Computed values

r2SCAN+rVV10 predicts that Mg17Ba2 [R-3m, #166] has a G of 23 GPa and an E-modulus of 55 GPa.

r2SCAN+rVV10 gives ScTiO [P4/nmm] a bulk modulus K of 152 GPa.

r2SCAN+U gives Cu20GeO40As7 [P1, #1] a ΔH_f of -1.08 eV/atom.

r2SCAN gives a (12-32)-oriented Al12ZnSr7O24Se2 surface [R3m, #160] a γ_surf of 1.29 J/m².

r2SCAN gives a (001)-oriented BeCo2 surface [I4/mmm, #139] a γ_surf of 2.33 J/m².

the study of doping limits (r2SCAN, against HSE06's band edges) gives TiHfPb2O6 [I4mm, #107] an E_C − E_F at the n-type doping limit of 1.04 eV.

G0W0 from r2SCAN gives MgGa2GeN4 [I-42m] a theoretical fundamental band gap from G₀W₀ of 3.79 eV.

HSE06 predicts that LaTa7O19 [P-6c2] has a theoretical lowest direct bandgap of 4.75 eV, a calculated density of 8.44 g/cm3 and a formation energy with respect to competing phases of -12 meV atom⁻¹.